At the HSE06 hybrid DFT level, PtV<sub>7</sub> (I4/mmm) shows an elastic tensor component C<sub>33</sub> of 393.3 GPa, an elastic tensor component C<sub>44</sub> of 55.45 GPa, a Poisson's ratio (Voigt–Reuss–Hill average) of 0.356, a polycrystalline longitudinal sound velocity of 6.154 km/s, a polycrystalline transverse sound velocity of 2.913 km/s and a Debye temperature (elastic) of 413.7 K.
At the GGA-PBEsol level, Al<sub>6</sub>CuCa (P4/mmm) shows an elastic tensor component C<sub>33</sub> of 131.0 GPa, an elastic tensor component C<sub>44</sub> of 54.67 GPa, a Poisson's ratio (Voigt–Reuss–Hill average) of 0.246, a polycrystalline longitudinal sound velocity of 6.711 km/s, a polycrystalline transverse sound velocity of 3.895 km/s and a Debye temperature (elastic) of 486.1 K.
At the GGA-PBEsol level, PdRu<sub>3</sub>Y<sub>4</sub> (P4/mmm) shows an elastic tensor component C<sub>33</sub> of 199.2 GPa, an elastic tensor component C<sub>44</sub> of 40.96 GPa, a Poisson's ratio (Voigt–Reuss–Hill average) of 0.325, a polycrystalline longitudinal sound velocity of 4.717 km/s, a polycrystalline transverse sound velocity of 2.404 km/s and a Debye temperature (elastic) of 299.1 K.
At the GGA-PBEsol level, NiRuBaAs<sub>2</sub> (I-4m2) shows an elastic tensor component C<sub>33</sub> of 104.8 GPa, an elastic tensor component C<sub>44</sub> of 43.49 GPa, a Poisson's ratio (Voigt–Reuss–Hill average) of 0.284, a polycrystalline longitudinal sound velocity of 4.319 km/s, a polycrystalline transverse sound velocity of 2.373 km/s and a Debye temperature (elastic) of 290.9 K.
According to HSE06 hybrid DFT, Zn<sub>2</sub>Au<sub>2</sub>Pd (R-3m) has an elastic tensor component C<sub>33</sub> of 171.9 GPa, an elastic tensor component C<sub>44</sub> of 53.04 GPa, a Poisson's ratio (Voigt–Reuss–Hill average) of 0.349, a polycrystalline longitudinal sound velocity of 3.785 km/s, a polycrystalline transverse sound velocity of 1.825 km/s and a Debye temperature (elastic) of 244.2 K.
At the HSE06 hybrid DFT level, SnInRh<sub>2</sub> (P4/mmm) shows an elastic tensor component C<sub>33</sub> of 219.3 GPa, an elastic tensor component C<sub>44</sub> of 52.99 GPa, a Poisson's ratio (Voigt–Reuss–Hill average) of 0.364, a polycrystalline longitudinal sound velocity of 4.664 km/s, a polycrystalline transverse sound velocity of 2.158 km/s and a Debye temperature (elastic) of 284.4 K.
According to DFT-LDA, indium arsenate (InAsO<sub>4</sub>) (I4<sub>1</sub>/a) has an elastic tensor component C<sub>33</sub> of 196.2 GPa, an elastic tensor component C<sub>44</sub> of 43.44 GPa, a Poisson's ratio (Voigt–Reuss–Hill average) of 0.349, a polycrystalline longitudinal sound velocity of 6.184 km/s, a polycrystalline transverse sound velocity of 2.974 km/s and a Debye temperature (elastic) of 454.3 K.
According to r2SCAN meta-GGA, ZnCa<sub>4</sub> (I4/mmm) has an elastic tensor component C<sub>33</sub> of 34.45 GPa, an elastic tensor component C<sub>44</sub> of 17.53 GPa, a Poisson's ratio (Voigt–Reuss–Hill average) of 0.221, a polycrystalline longitudinal sound velocity of 4.458 km/s, a polycrystalline transverse sound velocity of 2.668 km/s and a Debye temperature (elastic) of 268.1 K.
According to GGA-PBEsol, Ru<sub>3</sub>Ti<sub>2</sub>Y (P4/mmm) has an elastic tensor component C<sub>33</sub> of 316.5 GPa, an elastic tensor component C<sub>44</sub> of 62.32 GPa, a Poisson's ratio (Voigt–Reuss–Hill average) of 0.313, a polycrystalline longitudinal sound velocity of 5.810 km/s, a polycrystalline transverse sound velocity of 3.033 km/s and a Debye temperature (elastic) of 403.9 K.
At the HSE06 hybrid DFT level, CaNiC (P42/mmc) shows an elastic tensor component C<sub>33</sub> of 130.2 GPa, an elastic tensor component C<sub>44</sub> of 32.99 GPa, a Poisson's ratio (Voigt–Reuss–Hill average) of 0.291, a polycrystalline longitudinal sound velocity of 6.529 km/s, a polycrystalline transverse sound velocity of 3.545 km/s and a Debye temperature (elastic) of 469.8 K.
According to HSE06 hybrid DFT, GaMnSi (I4/mmm) has an elastic tensor component C<sub>33</sub> of 312.9 GPa, an elastic tensor component C<sub>44</sub> of 60.65 GPa, a Poisson's ratio (Voigt–Reuss–Hill average) of 0.254, a polycrystalline longitudinal sound velocity of 6.574 km/s, a polycrystalline transverse sound velocity of 3.777 km/s and a Debye temperature (elastic) of 529.5 K.
At the GGA-PBEsol level, InCu<sub>2</sub>Sb<sub>2</sub> (P-3m1) shows an elastic tensor component C<sub>33</sub> of 101.1 GPa, an elastic tensor component C<sub>44</sub> of 38.96 GPa, a free-carrier plasma energy averaged over all directions of 6.211 eV, a basal-plane Drude plasma energy ħω_p of 6.564 eV, a ħω_p,c of 5.435 eV and an orientationally averaged ρλ figure of merit of 12.93 10⁻¹⁶ Ω m².
At the GGA-PBEsol level, CaPd2Au4 (I4/mmm) shows an elastic tensor component C<sub>33</sub> of 225.0 GPa, an elastic tensor component C<sub>44</sub> of 32.88 GPa, a Poisson's ratio (Voigt–Reuss–Hill average) of 0.365, a polycrystalline longitudinal sound velocity of 3.728 km/s, a polycrystalline transverse sound velocity of 1.720 km/s and a Debye temperature (elastic) of 220.1 K.
According to optB88-vdW, Tl3Cd2Cl7 (I4/mmm) has an elastic tensor component C<sub>33</sub> of 49.06 GPa, an elastic tensor component C<sub>44</sub> of 3.96 GPa, a Poisson's ratio (Voigt–Reuss–Hill average) of 0.365, a polycrystalline longitudinal sound velocity of 2.800 km/s, a polycrystalline transverse sound velocity of 1.292 km/s and a Debye temperature (elastic) of 139.6 K.
According to GGA-PBEsol, ordered Mg<sub>0.25</sub>Hg<sub>0.25</sub>Zn<sub>0.5</sub>Se (I-42m) has an elastic tensor component C<sub>33</sub> of 77.32 GPa, an elastic tensor component C<sub>44</sub> of 27.58 GPa, a Poisson's ratio (Voigt–Reuss–Hill average) of 0.340, a polycrystalline longitudinal sound velocity of 3.842 km/s, a polycrystalline transverse sound velocity of 1.890 km/s and a Debye temperature (elastic) of 216.8 K.
According to GGA-PBEsol, Rh<sub>3</sub>Mg<sub>3</sub>Ge (R-3m) has an elastic tensor component C<sub>33</sub> of 190.5 GPa, an elastic tensor component C<sub>44</sub> of 66.00 GPa, a Poisson's ratio (Voigt–Reuss–Hill average) of 0.268, a polycrystalline longitudinal sound velocity of 5.651 km/s, a polycrystalline transverse sound velocity of 3.181 km/s and a Debye temperature (elastic) of 419.7 K.
At the GGA-PBEsol level, AlHf<sub>4</sub>AsN<sub>2</sub> (P-6m2) shows an elastic tensor component C<sub>33</sub> of 302.3 GPa, an elastic tensor component C<sub>44</sub> of 143.4 GPa, a Poisson's ratio (Voigt–Reuss–Hill average) of 0.238, a polycrystalline longitudinal sound velocity of 5.252 km/s, a polycrystalline transverse sound velocity of 3.079 km/s and a Debye temperature (elastic) of 410.2 K.
According to rVV10, Hf5C (R-3m) has an elastic tensor component C<sub>33</sub> of 228.7 GPa, an elastic tensor component C<sub>44</sub> of 39.01 GPa, a Poisson's ratio (Voigt–Reuss–Hill average) of 0.291, a polycrystalline longitudinal sound velocity of 3.949 km/s, a polycrystalline transverse sound velocity of 2.146 km/s and a Debye temperature (elastic) of 263.6 K.
According to GGA-PBEsol, Au<sub>2</sub>RhSc (P4/mmm) has an elastic tensor component C<sub>33</sub> of 248.0 GPa, an elastic tensor component C<sub>44</sub> of 102.7 GPa, a Poisson's ratio (Voigt–Reuss–Hill average) of 0.325, a polycrystalline longitudinal sound velocity of 4.403 km/s, a polycrystalline transverse sound velocity of 2.241 km/s and a Debye temperature (elastic) of 295.8 K.
At the GGA-PBEsol level, TiSi<sub>4</sub>C<sub>5</sub> (I-4m2) shows an elastic tensor component C<sub>33</sub> of 352.6 GPa, an elastic tensor component C<sub>44</sub> of 83.43 GPa, a Poisson's ratio (Voigt–Reuss–Hill average) of 0.285, a polycrystalline longitudinal sound velocity of 10.14 km/s, a polycrystalline transverse sound velocity of 5.555 km/s and a Debye temperature (elastic) of 832.8 K.
At the HSE06 hybrid DFT level, Mg3BN3 (P4/mmm) shows an elastic tensor component C<sub>33</sub> of 292.8 GPa, an elastic tensor component C<sub>44</sub> of 26.83 GPa, a Poisson's ratio (Voigt–Reuss–Hill average) of 0.301, a polycrystalline longitudinal sound velocity of 8.486 km/s, a polycrystalline transverse sound velocity of 4.529 km/s and a Debye temperature (elastic) of 684.6 K.
At the GGA-PBEsol level, GaNi<sub>2</sub>Hf<sub>2</sub>Sb (I-42d) shows an elastic tensor component C<sub>33</sub> of 259.1 GPa, an elastic tensor component C<sub>44</sub> of 81.50 GPa, a highest zone-center phonon frequency of the computed cell of 255.0 cm^-1, a Poisson's ratio (Voigt–Reuss–Hill average) of 0.256, a polycrystalline longitudinal sound velocity of 4.917 km/s and a polycrystalline transverse sound velocity of 2.815 km/s.
At the optPBE-vdW level, AlTiSe (P4/nmm) shows an elastic tensor component C<sub>33</sub> of 142.1 GPa, an elastic tensor component C<sub>44</sub> of 50.99 GPa and a Poisson's ratio (Voigt–Reuss–Hill average) of 0.284.
At the DFT-LDA level, ZrSnCl<sub>6</sub> (R-3) shows an elastic tensor component C<sub>33</sub> of 40.38 GPa, an elastic tensor component C<sub>44</sub> of 18.02 GPa, a Poisson's ratio (Voigt–Reuss–Hill average) of 0.299, a polycrystalline longitudinal sound velocity of 3.532 km/s, a polycrystalline transverse sound velocity of 1.890 km/s and a Debye temperature (elastic) of 214.1 K.